Simulation summary

Al1 Ni1 Sn1 (No. 107); HSE06; theoretical bandgap energy 0.00 eV
Sn1 Te5 Zn4 (No. 166); PBEsol; theoretical bandgap energy 0.00 eV
Ag2 Mn2 Ni1 O6 (No. 146), P = 4 GPa; GW (G0W0 from HSE06); theoretical bandgap energy 3.45 eV
CH$_{7}$N$_{3}$O$_{3}$ (No. 14); RS-DDH; theoretical bandgap energy 7.81 eV
MgHf4TiNi6 (Imm2), -0.5% biaxial strain in the (001) plane; r2SCAN; maximum first-shell bond length around nickel 3.182 Å; ε$_{⊥}$ (normal to the (001) plane) 0.595 %
Au5 Bi1 Ni1 (No. 123); LAK; density of states within about 0.2 eV of the Fermi energy 0.483 states/eV per atom
Y3Ru2Zn4 (C2/m), +3% biaxial strain in the (001) plane; r2SCAN; maximum first-shell bond length around yttrium 3.874 Å; ε$_{⊥}$ (normal to the (001) plane) -2.987 %
PbFe4As10O22 (P-1), -0.5% biaxial strain in the (001) plane; LDA (remark: not the ground state); highest spin moment of any atom 4.135 Bohr magnetons